crystal & symmetry & case & functional & result \\
\hline
Ta4PdIr11 & P4/mmm & middle pair & r2SCAN+SOC & N(E) within ~0.4 eV of E_F 0.376 states/eV per atom \\
MnAu7 & C2/m & Mo at the Mn position, 1 in 4 & LDA & N(E) within ~0.4 eV of E_F 0.402 states/eV per atom; spin polarization ratio near the Fermi energy -14.08 %; net μ_spin per cell 13.52 μB; largest on-site spin moment 3.877 μB \\
NbW3S3Se5 & Pm & - & GFN1-xTB (tight binding) & N(E) within ~0.4 eV of E_F 0.376 states/eV per atom \\
Mg3Sc4 & Fmmm & - & GGA-PBEsol & N(E) within ~0.4 eV of E_F 1.211 states/eV per atom \\
Sr2Pd4PSb3 & P-4m2 & Cd at the Sb position (4-fold site), 1 in 12 & r2SCAN+SOC & N(E) within ~0.4 eV of E_F 0.467 states/eV per atom \\
Y2Pt2In3 & C2/m & - & HSE & N(E) within ~0.4 eV of E_F 0.511 states/eV per atom \\
Hf3B2Bi & P6_3/mmc & neutral B vacancy, 36-atom cell & HSE & N(E) within ~0.4 eV of E_F 0.265 states/eV per atom \\
W2RhAl5 & P4/mmm & - & r²SCAN & N(E) within ~0.4 eV of E_F 0.547 states/eV per atom \\